DFT results

Sn3GeS4Se4 (#6), sheet, 1L / r2SCAN+D3(BJ) / ionization energy 6.24 eV
Fe5Co6Si (Immm), (001) surface, 5.9 Å film / r2SCAN meta-GGA / calculated band gap 0.00 eV
AlB3N2P2 (#8), sheet, 2 layers thick / SevenNet-0+D3(BJ) (machine-learned potential) / cleaving energy 0.71 J/m2
InZnSr4 (#123), neutral Sr monovacancy (V_{Sr}) (13-fold site), 24-atom cell, chemical potentials of the pure elements / r2SCAN+D3(BJ)-ATM+SOC (remark: doubtful: it includes the strain energy of another functional's geometry) / defect formation enthalpy ΔH_f 1.66 eV
PtRh2V3 (#123) / DFT (PBEsol) / wavenumber of the lowest-lying optical phonon at the Brillouin zone centre (negative if imaginary) 82.48 cm⁻¹
RuCs2O2Cl4 (#139), (100) slab, 14.5 Å thin film / HSE06 hybrid DFT / surface energy 0.08 J/m2
MoCr4 (I4/m), (110) surface, 9.1 Å film / r2SCAN+rVV10 / work function Φ 3.95 eV
Pd4AuIn (C2/m), (010) surface, 7.8 Å film / MVS / work function Φ 4.71 eV